First-principles data

## MnP-type IrSi (space group Pnma), (010) surface, 8.1 Å film
HSE results
remark: doubtful: it includes the strain energy of another functional's geometry
surface energy per unit area: 2.15 J/m^2

## 2H-VS2, free-standing 2D crystal, 1L
DFT-LDA results
calculated band gap: 0.00 eV

## SrPt3Al2 (space group P6/mmm), Ge substituting for Al, 1 in 12
r²SCAN results
lattice parameter a: 5.696 angstrom
lattice parameter c: 3.900 angstrom
avg. dopant–NN distance (6 neighbors): 2.562 angstrom
atomic volume change ΔΩ/Ω_0: 0.110 %

## Li3Tl2Br5 (space group C2/m), (010) surface, 4.2 Å film
GGA-PBEsol results
surface energy per unit area: 0.17 J/m^2

## Pd2Au2Ag3 (space group C2/m), (001) surface, 12.5 Å film
GGA-PBEsol results
density of states within about 0.2 eV of the Fermi energy: 0.292 states/eV per atom

## ScAsO4 (space group Cmcm, orthorhombic)
r²SCAN results
G_H: 51.20 GPa
Hill-averaged Young's modulus: 128.2 GPa
isotropic Poisson ratio (VRH): 0.252
longitudinal acoustic velocity (polycrystalline average): 6.239 km/s
aggregate shear-wave velocity V_S: 3.593 km/s
Debye temperature Θ_D from the average sound velocity: 507.4 K

## CsUO3Br (space group P2_1/m, monoclinic)
GGA-PBEsol results
ε(0): 10.3

## PdNi2Sn4 (space group C2/m, monoclinic), (001) surface, 15.2 Å slab
r²SCAN results
surface energy per unit area: 1.04 J/m^2